Simulation summary

Within DFT-r2SCAN, the (110) face of MgY₅Sc₄ (space group P4/mmm, no. 123) (9.7 Å slab) is found to have a density of states within about 0.2 eV of the Fermi level of 2.033 states/eV per atom.